Q: What does HSE give for a (11-20) slab of rhombohedral Ti6GaN (space group #148) (t_film = 3.8 Å)?
A: The computed bandgap is 0.00 eV.

Task: estimate the vdW-DF3-opt1 result for Sc5Si3 (space group P63/mcm).
Answer: DOS near E_F (about ±0.4 eV) 0.707 states/eV per atom

Q: What does r2SCAN+rVV10 give for the (0001) surface of NiGeO3 (space group R-3) (9.1 Å film)?
A: The maximum site-projected spin moment is 1.677 μB.

Task: estimate the DFT-LDA result for a 2D slab of triclinic scandium thiophosphate (space group #2) (2L).
Answer: computed bandgap 1.75 eV

Task: estimate the GGA-PBEsol result for an antimony-on-tellurium substitution (Sb_Te) in orthorhombic Cs2TeOF4 (space group #63) (1 in every 4 substituted).
Answer: total spin moment per cell 1 μB and maximum site-projected spin moment 0.122 μB

Task: estimate the GGA-PBEsol result for orthorhombic Au8Cu7Mo (space group #69) (close dopant pair) (remark: doubtful).
Answer: energy of the pair relative to the two isolated defects -1.462 eV

Q: What does DFT-LDA give for trigonal AlGaN2 (space group #156) (remark: doubtful: it includes the strain energy of another functional's geometry)?
A: The ΔE_f is -1.19 eV/atom.

Task: estimate the DFT-LDA result for orthorhombic AlB2P3 (space group #25).
Answer: computed widest gap in the density of states around E_F 0.361 eV and computed gap between the highest occupied and lowest unoccupied levels 0.361 eV

Q: What does r²SCAN give for neutral copper on the sulfur site (Cu_S) (next to 3 Cr and 1 Cu) in cubic CuGaCr4S8 (space group #216) (supercell of 28 atoms) (remark: not the ground state; doubtful: the moment doesn't fit the electron count, so bands are partly filled on this k-mesh)?
A: The total spin moment per cell is 24.25 μB and the maximum site-projected spin moment is 2.988 μB.

Q: What does r²SCAN give for the (110) surface of Hf2VPt (space group P4/mmm) (4.6 Å film)?
A: The surface energy per unit area is 1.86 J m-2.

Task: estimate the r²SCAN result for a gallium-on-zinc substitution (Ga_Zn) (site 2 of 3) in orthorhombic Ca5Zn3 (space group #69) (1 in every 12 substituted).
Answer: lattice parameter along the a axis 10.92 Å, b lattice parameter 10.94 Å, unit-cell edge length c 15.78 Å, mean dopant–nearest-neighbour distance 2.508 Å and relative change in mean atomic volume -0.025 %

Task: estimate the SevenNet-l3i5 (machine-learned potential) result for a (001) slab of orthorhombic cerium gallate (space group #62) (t_film = 8.1 Å).
Answer: surface energy per unit area 0.78 J m-2

Q: What does TASK give for 9R metallic lithium (space group #166)?
A: The DOS near E_F (about ±0.2 eV) is 0.415 states/eV per atom and the mean magnitude of the group velocity on the Fermi surface is 9.053 10⁵ m/s.

Task: estimate the PET-OMat-S (machine-learned potential) result for tetragonal Hf2RuPdBi2 (space group #122).
Answer: elastic constant C44 46.39 GPa, Poisson's ratio (Voigt–Reuss–Hill average) 0.322, polycrystalline P-wave velocity 3.798 km/s, aggregate shear-wave velocity V_S 1.948 km/s and Debye temperature from elastic constants 230.4 K

Task: estimate the AM05 result for tetragonal Sr2CoPtN (space group #123).
Answer: DOS near E_F (about ±0.4 eV) 0.583 states/eV per atom

Q: What does GGA-PBEsol give for a (110) film of K2NiO2 (about 11 Å thick)?
A: The magnetization M is 0.40 μB per atom.